Simulation summary

r²SCAN+rVV10 gives P63/mmc C(0001) on Imma Ca3GeO(110) (remark: this method failed a lab check: work of separation) an ideal work of separation of 0.53 J/m2.
r²SCAN+rVV10 gives a film of orthorhombic Zn₂SnO₄(100) [spinel (110)] on cubic AlSb(110) an ideal work of separation of 1.75 J/m2, a shortest nearest-neighbour distance across the interface of 1.74 angstrom and an interface dipole Δ of 0.29 eV.
r²SCAN+rVV10 predicts that a film of orthorhombic Ca₃GeO(110) on rhombohedral MgAl₂Se₄(0001) has an ideal work of separation of 0.48 J/m2, a shortest nearest-neighbour distance across the interface of 1.79 angstrom and an interface dipole Δ of 0.15 eV.
r²SCAN+rVV10 predicts that a film of cubic VIr₃(111) on rhombohedral PdCoO₂(0001) has an ideal work of separation of 5.39 J/m2, a shortest nearest-neighbour distance across the interface of 2.68 angstrom and a work function difference (VIr₃ minus PdCoO₂) of 0.77 eV.
r²SCAN+rVV10 gives a film of cubic Ge(100) on tetragonal RbN₃(001) an ideal work of separation of 0.60 J/m2, a shortest nearest-neighbour distance across the interface of 2.06 angstrom and an interface dipole Δ of 0.69 eV.
r²SCAN+rVV10 gives a film of monoclinic AlNbO₄(001) on rhombohedral Bi₂Se₃(0001) an ideal work of separation of 0.28 J/m2, a shortest nearest-neighbour distance across the interface of 3.13 angstrom and an interface dipole Δ of -0.04 eV.
r²SCAN+rVV10 predicts that Os(0001) on ZrO2-ended BaZrO3(001) (cubic perovskite structure) (remark: this method failed a lab check: a work of adhesion's change between two substrates) has an ideal work of separation of 1.27 J/m2, an effective work of adhesion min(W_sep, 2γ_metal) of 1.27 J/m2 and an angle of contact of 131 degrees.
r²SCAN+rVV10 predicts that the La₂SiO₅(100) (X1 oxyorthosilicate type)/Rh(111) interface (remark: this method failed a lab check: a work of adhesion's change between two substrates) has an ideal work of separation of 1.18 J/m2, an effective work of adhesion min(W_sep, 2γ_metal) of 1.18 J/m2 and an angle of contact of 124 degrees.
r²SCAN+rVV10 gives a film of monoclinic AlGa₃N₄(010) [wurtzite (11-20)] on tetragonal BaTiO₃(110) an ideal work of separation of 1.55 J/m2, a shortest nearest-neighbour distance across the interface of 1.81 angstrom and an interface dipole Δ of 1.60 eV.
r²SCAN+rVV10 predicts that the TiN(001) (rock salt type)/Li(110) interface has an ideal work of separation of 1.76 J/m2, an effective work of adhesion min(W_sep, 2γ_metal) of 1.10 J/m2, an angle of contact of 0 degrees and a film–substrate separation of 1.98 angstrom.
r²SCAN+rVV10 predicts that a film of hexagonal Ta₅N₆(101̄0) on tetragonal CuBS₂(101) (remark: this method failed a lab check: work of separation) has an ideal work of separation of 2.79 J/m2.
r²SCAN+rVV10 predicts that Fm-3m PaN(111) on I41/amd Sn(101) has an ideal work of separation of 2.69 J/m2, a shortest nearest-neighbour distance across the interface of 3.24 angstrom and a work function difference (PaN minus Sn) of -0.58 eV.
r²SCAN+rVV10 gives a film of rhombohedral Bi₄Se₃(0001) on tetragonal BaSe₃(101) (remark: this method failed a lab check: work of separation) an ideal work of separation of 0.39 J/m2.
r²SCAN+rVV10 predicts that a film of cubic CdS(110) on hexagonal BN(0001) has an ideal work of separation of 0.24 J/m2, a shortest nearest-neighbour distance across the interface of 3.34 angstrom and an interface dipole Δ of 0.31 eV.
r²SCAN+rVV10 predicts that a film of tetragonal MoSi₂(110) on trigonal NiTe₂(0001) has an ideal work of separation of 1.33 J/m2, a shortest nearest-neighbour distance across the interface of 2.72 angstrom and a work function difference (MoSi₂ minus NiTe₂) of -0.55 eV.
r²SCAN+rVV10 predicts that a film of cubic Cs₂GeF₆(111) on tetragonal ZrO₂(101) has an ideal work of separation of 0.25 J/m2, a shortest nearest-neighbour distance across the interface of 3.02 angstrom and an interface dipole Δ of -0.46 eV.